DFT results

According to r2SCAN+rVV10, CaAu₂GeSe₄ (I222) (remark: has imaginary modes; without LO-TO splitting) has a highest zone-center phonon of 276 cm⁻¹.

According to r2SCAN meta-GGA, Ca₂AgWO₆ (calcium silver tungsten oxide) (P2₁/c) (remark: has imaginary modes; without LO-TO splitting) has a highest zone-center phonon of 792 cm⁻¹.